Simulation summary

HSE06 gives Ge on Al's site next to a vacancy of Al in wurtzite AlN [P63mc] (charge 0, spin 1, about C1 symmetry, nucleus: N with 3 Al at 1.87 Å, 3.47 Å from the atom with the most spin) an a_iso(¹⁴N) of 13.9 MHz, a ¹⁴N dipolar HFCC A_dip (A∥ = A_iso + 2A_dip) of 17.8 MHz, a CQ(¹⁴N) of 5.17 MHz, a η_EFG of 0.01, a Voronoi atomic spin population ρ of 0.776 electrons and a local s-channel spin population (PAW-sphere projection) of 0.020 electrons.